First-principles data

r²SCAN+rVV10 gives Sn4Te3S in Pmn21 a ΔE(VB1–VB2) of 0.00 eV.